Computed values

Q: What does HSE06 hybrid DFT give for trigonal BiMnSbO₆ (P312, no. 149) (remark: doubtful: the cell and its end members may not have kept one structure)?
A: The energy of mixing from MnSb2O6 and MnBi2O6 in the P-31m structure is 6.385 meV/atom.